Computed values

compound & space group & system & method & volume [Å³ per atom] \\
\hline
PdIn$_2$ & #140 & -0.8% biaxial strain parallel to (100) & r2SCAN & 20.4 \\
CsBaBr$_3$ & #167 & - & B3LYP & 49.7 \\
HfTi$_2$V$_6$Mn$_3$ & #71 & -2.4% biaxial strain parallel to (001) & PBEsol & 12.9 \\
CuIr$_2$Sn$_2$ & #12 & - & r2SCAN & 17.7 \\
RhPdCuAl & F-43m & +3% biaxial strain in the (111) plane & r2SCAN & 13.7 \\
MgHgZnTe$_3$ & #44 & - & r2SCAN & 32.5 \\
Pd$_5$Sn & #155 & - & HSE06 & 15.6 \\
AlBN2 & P-4m2 & - & PBEsol & 8.1 \\
Ta$_3$Ir$_2$In$_3$ & #189 & - & LDA & 17.7 \\
Li$_4$BaSr$_3$P$_4$ & #12 & - & PBEsol & 22.4 \\
MgRhZn & #38 & - & r2SCAN & 14.6 \\
TaNbAsP & #25 & -1% biaxial strain parallel to (001) & HSE06 & 16.2 \\